DFT results

reaction 2 WOCl4(g) + 6 HI(g) → W(s) + WO2Cl2(g) + 3 I2(g) + 6 HCl(g); ωB97M-V with measured sublimation enthalpies (remark: this method missed its lab check); reaction enthalpy at 298 K: 1.03 eV
baddeleyite-type HfO2, La–S defect pair (LaHf–SO), in its lowest form at each charge; DFT-r2SCAN (remark: not checked against measurements); relaxation volume (charge -1, Fermi level at the valence band top): 16.6 Å³; relaxation volume (charge -1, Fermi level at the conduction band bottom): 15.7 Å³; slope of the formation energy with tensile biaxial strain in the (001) plane (charge -1, Fermi level at the valence band top): -538 meV/%; slope of the formation energy with tensile strain under uniaxial stress along [100] (charge -1, Fermi level at the valence band top): -115 meV/%
a-InZnO (In:Zn = 2:1), O atom (of those within 4 Å) whose 1s level changes most at interstitial H (charge -1); r2SCAN ΔSCF (remark: not checked against measurements; a learned potential made the glass; without the cell's charged background, about 0.2 eV higher per unit of positive charge; some sites may ionize in a larger cell; some sites aren't minima in HSE06; some sites include a lasting rearrangement of the glass; most sites probably have a lower form); core-level O 1s binding-energy shift (relative to its element's mean in the defect-free film, mean over 33 sites): -0.32 eV; core-level O 1s binding-energy shift (relative to its element's mean in the defect-free film, lowest of 33 sites): -1.07 eV; core-level O 1s binding-energy shift (relative to its element's mean in the defect-free film, highest of 33 sites): 0.42 eV; core-level O 1s binding-energy shift (relative to its element's mean in the defect-free film, mean over the 4 sites where it's bonded to 2 In and 1 Zn): -0.51 eV; core-level O 1s binding-energy shift (relative to its element's mean in the defect-free film, mean over the 4 sites where it's bonded to 2 In and 2 Zn): -0.19 eV; core-level O 1s binding-energy shift (relative to its element's mean in the defect-free film, mean over the 6 sites where it's bonded to 3 In): -0.63 eV
one gallium atom on an unsupported 1H-WSe2 monolayer with two neighbouring columns of selenium removed; RPBE on r2SCAN+rVV10 geometries (remark: not checked against measurements; leaving the opening costs more); barrier to pass through the sheet from where it lands: 1.27 eV; barrier to pass through the sheet from its deepest site: 0.92 eV
Si3H8* dissociation to SiH3SiHSiH3* and H* on CH3-precovered (10.3 nm⁻²), Si-terminated C54-TiSi2(111), 1.36 nm² cell; RPBE//rev-vdW-DF2 (remark: the layer has a lower arrangement that the search missed; the surface itself rearranges; the layer rearranges into a lower form than its reference; may include a further rebuilding of the surface; the barrier may be too low, as DFT didn't follow the whole path); energy of the transition state relative to the gas-phase reactant: 2.41 eV
RhH(PF3)4 adsorbed on Rh(111) precovered with 5.7 NH per nm², 1.57 nm² cell; rev-vdW-DF2 (remark: this method missed its lab check on clean surfaces; an adsorbed state may be short-lived); adsorption energy (negative if bound): -1.05 eV
an extra In atom in amorphous Ta40W35Si25, relaxed from the largest voids, mean over sites; DFT-r2SCAN (remark: a learned potential made the glass); Bader charge of In (at rest): -0.27 e; Bader volume of In (at rest): 17.9 Å³; magnetic moment of In (at rest): 0 μB; distance from In to its nearest atom (at rest): 2.55 Å
zinc-blende Si0.5Ge0.5 [F-43m, No. 216], vacancy–H defect pair (V_Ge–H_i), an ordered alloy, net spin 1 μB at charge 0 and 0 μB at charge -1; HISS (remark: the same atoms are lower as another defect; the spin is unsure; this method missed its lab check); transition level above valence band (0/-1): 0.81 eV; transition level below conduction band (0/-1): 0.55 eV
β-Ga2O3 (C2/m) with Ta on 4.17% of the Ga sites (1.6×10²¹ cm⁻³), periodic array of neutral dopants, site beside 6 O, at the undoped r2SCAN lattice, site symmetry m, no spin-orbit coupling; DFT-r2SCAN (remark: not checked against measurements); band velocity relative to the undoped band's (corrected for the array's band folding, at the Fermi surface): 0.96; spectral weight kept by the unfolded band (at the Fermi surface): 95 %; share of the band on Ta (at the Fermi surface): 2.2 %; share of the band on the replaced atom before doping (at the Fermi surface): 2.0 %
wurtzite GaN with 8.33% Ca and 8.33% Si on the cation sublattice, (0001) film at -2% biaxial strain, one quasi-random Ga40Ca4Si4N48 cell, lowest unconstrained path found for polarization reversal in 48 formula units; r2SCAN+rVV10; volume per cation site (at the transition state): 23.10 Å³; c/a ratio (at the transition state): 1.728; computed band gap (at the transition state): 2.02 eV
C-type Y2O3, N–N defect pair (NO–NO), charge -1, spin 1/2, about C2 symmetry, nucleus: Y with 2 N at 2.25 to 2.26 Å and 4 O at 2.30 to 2.35 Å, 2.25 Å from the atom with the most spin; DFT-HSE06 (remark: this charge is never the stable one); net spin on the atom (in its Voronoi cell): -0.022 electrons; net s spin on the atom (in its PAW sphere): -0.003 electrons; net p spin on the atom (in its PAW sphere): -0.006 electrons; net d spin on the atom (in its PAW sphere): -0.020 electrons; net f spin on the atom (in its PAW sphere): 0.005 electrons
Ni3Si [Pm-3m, No. 221], interstitial Cr (Cr_i); PBEsol on r2SCAN geometries (remark: not checked against measurements; it pushes an atom of Ni off its site); solution energy (against bulk Cr): 4.54 eV
the reaction Al(N(CH3)2)(EtCp)* → Al(N(CH3)2)* + (EtCp)* on Al-terminated NiAl(100); harmonic transition-state theory on r2SCAN+rVV10//rev-vdW-DF2 (remark: the same calculation in rev-vdW-DF2 missed its lab check on barriers; an adsorbate's ring lies on the surface, and has nearly left its metal; the barrier may be far too high, as the top wasn't joined to the reactant; no saddle, as the path falls straight to the products); log10 of the forward rate constant in s⁻¹ (200 °C): 5.4; log10 of the forward rate constant in s⁻¹ (300 °C): 7.0; log10 of the forward rate constant in s⁻¹ (400 °C): 8.1
beta-Ga2O3 [C2/m, No. 12], Hf–vacancy defect pair (HfGa–VGa), on the Ga site with 4 O neighbours at a mean 1.84 Å and the Ga site with 4 O neighbours at a mean 1.84 Å, net spin 2 μB at charge 0 and 1 μB at charge -1; HISS (remark: it has rearranged away from the named sites; one charge is never the lowest (negative U); this method missed its lab check); transition level above valence band (0/-1): 2.58 eV; transition level below conduction band (0/-1): 2.81 eV
amorphous oxide with a metal composition of In:Ga:Zn = 2:1:3, In atom (with a share of the trapped electrons; neighbours O at 2.25, 2.27, 2.31, 2.36 and 2.41 Å; nearest metal Zn at 3.03 Å; 1.91 Å from the defect) at an O vacancy (charge 0; the missing O was bonded to 3 In; nearest metals In at 1.9 Å, In at 2.0 Å, In at 2.6 Å, Ga at 2.7 Å and Ga at 3.2 Å); DFT-r2SCAN (remark: such values missed their lab check, which had only other elements; a learned potential made the glass); quadrupole coupling C_Q of ¹¹⁵In: 150 MHz; field-gradient asymmetry η: 0.48
Ge atom on the Ga site of a Ga dangling bond backed by three N, near the interface of SiO2 on the polar faces of GaN, 0.6 Å into the GaN from interface 1, the Ga face, (0001), of GaN against SiO2; DFT-HSE06 (remark: one site in one model; the defect moves or rebonds away from this site); net spin moment (charge state +2): 0.00 μB; length of the Ge atom's shortest bond, to N (charge state +2): 1.799 Å; intrinsic atomic orbital (IAO) charge of the Ge atom (charge state +2): 1.32 e
AlH(CH3)2 adsorbed on the Rh-precovered (15.8 nm⁻²), Al/Rh-terminated (110) surface of RhAl, 1.01 nm² cell; rev-vdW-DF2 (remark: a bond is so stretched that an adsorbate may be little more than its pieces; a pose with a barely broken bond is lower; an adsorbed state may be short-lived; it may split as it lands); net Bader charge on the adsorbate: 0.93 e; work function change on adsorption: -0.53 eV; highest harmonic wavenumber of the adsorbate: 3021 cm-1
monoclinic ZrO2 [P21/c, No. 14], C–Ge defect pair (CO–GeZr), charge -1, spin 1/2, on the O site with 4 Zr at a mean 2.21 Å, about C1 symmetry, nucleus: Zr with 6 O at 2.02 to 2.34 Å and 1 C at 2.32 Å, 2.32 Å from the atom with the most spin; PBEsol on HSE06 geometries (remark: this charge is never the stable one; the isotropic part lacks core polarization); axial ⁹¹Zr hyperfine coupling b (A∥ = a + 2b): -4.02 MHz
layered hexagonal (held flat) ZnO with Na on 4.17% of the cation sites and Al on 4.17% of the cation sites, stress-free, one quasi-random Zn44Na2Al2O48 cell; DFT (LDA) (remark: not checked against measurements); energy relative to the wurtzite phase: 107.4 meV per formula unit
amorphous Ga-Zn oxide (Ga:Zn = 5:1), Zn atom (bonded to 4 O; to 6 O without the defect; 2.69 Å from the defect) at an O vacancy (charge 0; the missing O was bonded to 3 Ga and 1 Zn; nearest metals Ga at 1.6 Å, Ga at 1.8 Å, Ga at 2.1 Å, Zn at 2.7 Å and Ga at 3.5 Å); DFT-r2SCAN (remark: such values missed their lab check; a learned potential made the glass); quadrupole coupling C_Q of ⁶⁷Zn: -18.7 MHz; field-gradient asymmetry η: 0.30
rock salt GaN with Cr on 16.7% of the cation sites, stress-free, one quasi-random Ga40Cr8N48 cell; HSE06 on r2SCAN+rVV10 geometries (remark: this method missed its lab check; an electronic state is unsure); computed band gap (counting any defect levels): 2.36 eV
a-InGaO (In:Ga = 1:5), Ga atom (bonded to 4 O; 3.64 Å from the defect) at an O vacancy holding one H (charge +1; as H on metal; the missing O was bonded to 3 Ga; nearest metals Ga at 1.8 Å, Ga at 1.9 Å, Ga at 2.2 Å, Ga at 3.6 Å and Ga at 3.8 Å); DFT-r2SCAN (remark: not checked against measurements; a learned potential made the glass; without the cell's charged background, about 0.2 eV higher per unit of positive charge; with the core hole its sign may differ); initial-state Ga 1s binding-energy shift (relative to its element's mean in the defect-free film): 0.18 eV; initial-state Ga 1s binding-energy shift (relative to the same atom without the defect): 0.41 eV
Si-site-doped SiGe (F-43m) with 7.3×10²⁰ Cd atoms per cm³ (3.12% of that sublattice), ordered alloy, periodic array of neutral dopants, at the undoped r2SCAN lattice, no spin-orbit coupling; DFT-r2SCAN (remark: not checked against measurements; its carriers are neither clearly free nor bound); energy of the conduction valley at L relative to the band edge (undoped host): 0.421 eV; change on doping in the energy of the conduction valley at L relative to the band edge: 0.017 eV
clean amorphous Al2O3 surface, O atom (bonded to C, and to Al of the surface) of intact adsorbed acetylacetone (enol), coverage 0.90 per nm²; PBEsol ΔSCF on r2SCAN+rVV10 geometries (remark: one small patch, and a learned potential made the glass; at best metastable, as a reacted form is lower); core-level O 1s binding energy (from the vacuum level of the adsorbate-free surface, calibrated to one measured line): 537.45 eV; core-level O 1s binding-energy shift (relative to the substrate's own line): 0.56 eV